Calculated properties

ScZrAu6 in P4/mmm / PET-OMat-S (machine-learned potential) / volume 18.9 Å³ per atom
Al-Au-Cu compound Al2AuCu9 in P-3m1, no. 164 / r²SCAN / density 9.139 g/cm³ / mean distance to the nearest neighbour 2.565 Å / lattice constant a 5.215 Å / lattice constant c 6.347 Å / mean distance from Au to its 12 nearest neighbours 2.625 Å / mean distance from Al to its 12 nearest neighbours 2.591 Å
InAl4PAs4 in R3m, no. 160 / PBEsol (remark: without LO-TO splitting) / top optical phonon 427 cm⁻¹
antiperovskite La3InO in Pm-3m, no. 221 / PBEsol / Poisson's ratio (Hill average) 0.268 / longitudinal speed of sound in a polycrystal 4.202 km/s / transverse speed of sound in a polycrystal 2.367 km/s / elastic Debye temperature 267.4 K